thiogallate-type Al2CdS4, V_S[0], relative to the pure elements, supercell of 35 atoms / DFT-PBEsol / formation energy: 3.2 eV
triclinic Te7Se5 (No. 1) / PBE+D3(BJ) / B0: 34 GPa
galena (PbS) / DFT (r2SCAN) / polycrystalline P-wave velocity: 3.723 km/s / vt (polycrystal): 2.093 km/s / elastic Debye temperature θD: 232.6 K [measured: longitudinal speed of sound 3460 m/s (NaCl type), transverse speed of sound 1910 m/s (NaCl type), Debye temperature 225 K (cubic NaCl, calorimetric, 3-D Debye fit to heat capacity, 50 K to room temperature)]
tetragonal Ta2Se(100) surface (No. 129), t_film = 5.0 Å / DFT (r2SCAN) / near-Fermi-level density of states (DOS, window half-width ≈ 0.2 eV): 0.550 states/eV per atom